Calculated properties

rev-vdW-DF2 predicts that SiF$_{4}$ adsorbate on Mo$_{3}$Si(110), Si-terminated has a longest F–Si bond in the adsorbed species of 1.58 Å.